- LuSBr [Pmmn, no. 59], I_S, 1 in 8: r2SCAN+D3(BJ) substitution energy 2.66 eV
- ThTl2Au2Te4 [C2/m, no. 12], Pb_Tl, 1 in 8: DFT-HSE06 (remark: doubtful: it includes the strain energy of another functional's geometry) substitution energy 1.16 eV